First-principles data

rVV10 predicts that C6H11NSe5 (P1, triclinic) (at 6 GPa) has an average volume per atom of 10.5 Å³/atom.
rev-vdW-DF2 predicts that Ga4In3SbAs6 (Cm, monoclinic) has a calculated band gap of 0.00 eV.
PET-OMAD-S (machine-learned potential) gives Hf5TiRh8In2 (P2/m) (+2.4% biaxial strain in the (100) plane) an average volume per atom of 16.9 Å³/atom.
WC predicts that AgPd2Cr (P4/mmm, tetragonal) (at 16 GPa) has a net magnetic moment μ of 0.82 μB per atom.